First-principles data

The reaction Zr-O + NH3 → Zr-NH2 + H-O of one molecule with one Zr-O bond in a-ZrO2 (at one 2.02 Å bond picked as typical, with the attacked Zr bonded to 7 O, and the leaving O to 3 Zr at angles of 107° and 145° to the bond, before the molecule comes) was studied in r²SCAN+rVV10 (remark: a learned potential made the glass), where its Bader charge of the attacked Zr equals 2.66 e and its Bader charge of the leaving O equals -1.30 e.
Within r²SCAN+rVV10, the reaction Zr-O + H2O → Zr-OH + H-O of one molecule with one Zr-O bond in amorphous ZrSiO4 (at one 2.09 Å bond picked for a low transition state, with the attacked Zr bonded to 5 O, and the leaving O to 3 Zr at angles of 98° and 149° to the bond, in the product) (remark: a learned potential made the glass; other bonds change too; the attacked bond doesn't fully break) is found to have a Bader charge of the attacked Zr of 2.68 e, a Bader charge of the leaving O of -1.33 e, a Bader charge of the molecule's O of -1.35 e and a Bader charge of the transferred H of 0.63 e.
The reaction Zr-O + H2O → Zr-OH + H-O of one molecule with one Zr-O bond in a-Zr2Al2O7 (at one 2.06 Å bond picked as typical, with the attacked Zr bonded to 8 O, and the leaving O to 3 Zr at angles of 111° and 121° to the bond, before the molecule comes) was studied in r²SCAN+rVV10 (remark: a learned potential made the glass), where its Bader charge of the attacked Zr equals 2.62 e and its Bader charge of the leaving O equals -1.35 e.